Calculated properties

Within PBE, yttrium dichloride (#139) is found to have an E_form of -2.0 eV atom⁻¹.